Computed values

LuOAt (P4/nmm) | r²SCAN | r2SCAN gap without the coupling: 2.94 eV
RbGaHfBr6 (P-31c) | r²SCAN | r2SCAN gap without the coupling: 2.95 eV
C14H8N2 (P2_1/c) | r²SCAN | r2SCAN gap without the coupling: 2.75 eV
LiMgRhF6 (P4_2nm) | r²SCAN | r2SCAN gap without the coupling: 2.59 eV
BaSrCe2O6 (P2_1/m) | r²SCAN | r2SCAN gap without the coupling: 2.54 eV
Na2SiO2(OH)2·4H2O (P-1) | r²SCAN | r2SCAN gap without the coupling: 5.24 eV
BaCeP2 (R-3m) | r²SCAN | r2SCAN gap without the coupling: 0.84 eV
C10H11NO4 (P-1) | r²SCAN | r2SCAN gap without the coupling: 2.90 eV
LiSr2MnH6 (Fm-3m) | r²SCAN | r2SCAN gap without the coupling: 1.58 eV
C14H16AlNS2 (P-1) | r²SCAN | r2SCAN gap without the coupling: 2.71 eV
antiperovskite Rb3OBr | r²SCAN | r2SCAN gap without the coupling: 0.84 eV
Ca2[B3O3(OH)6](OH)·3H2O (P-1) | r²SCAN | r2SCAN gap without the coupling: 5.84 eV